Calculated properties

| compound | space group | case | theory | result |
|---|---|---|---|---|
| HfO2 | Pca21 | N-Ta pair (N_O–Ta_Hf), charge +1, at a 3-fold site of O, C1 symmetry, atom: the defect's N, with 1 Ta, 2 Hf and 4 O as neighbours | RPBE at r2SCAN's lattice | ωE (stiffest axis, all other atoms clamped) 683 cm^-1 |
| bixbyite In2O3 | - | Cl substituting for O (Cl_O), charge +1, C1 symmetry, atom: the defect's Cl, with 4 In and 4 O as neighbours | r2SCAN meta-GGA | ωE (stiffest axis, all other atoms clamped) 377 cm^-1; ν̃_E (intermediate-stiffness axis, all other atoms fixed) 233 cm^-1; lowest principal Einstein frequency of the atom with the rest of the lattice held fixed 217 cm^-1 |
| corundum (Al2O3) | - | C-Ca pair (C_Al–Ca_Al), charge -3, C1 symmetry, atom: the defect's C, with 2 O, 1 Al and 1 Ca as neighbours | r2SCAN meta-GGA | ωE (stiffest axis, all other atoms clamped) 876 cm^-1; ν̃_E (intermediate-stiffness axis, all other atoms fixed) 703 cm^-1; lowest principal Einstein frequency of the atom with the rest of the lattice held fixed 587 cm^-1 |
| zinc-blende TeZn | - | H at an interstitial site (H_i), charge -1, C2v symmetry, atom: the defect's H, with 2 Zn as neighbours | r2SCAN meta-GGA | ωE (stiffest axis, all other atoms clamped) 1372 cm^-1; ν̃_E (intermediate-stiffness axis, all other atoms fixed) 1117 cm^-1; lowest principal Einstein frequency of the atom with the rest of the lattice held fixed 677 cm^-1 |
| diamond cubic Si | Fd-3m | S-Te pair (S_Si–Te_Si), charge +2, C3v symmetry, atom: the defect's S, with 3 Si as neighbours | r2SCAN meta-GGA | ωE (stiffest axis, all other atoms clamped) 310 cm^-1; ν̃_E (intermediate-stiffness axis, all other atoms fixed) 307 cm^-1; lowest principal Einstein frequency of the atom with the rest of the lattice held fixed 160 cm^-1; largest wavenumber from the one-atom partial Hessian (rest of the 64-site supercell frozen, one k-point) 316 cm^-1 |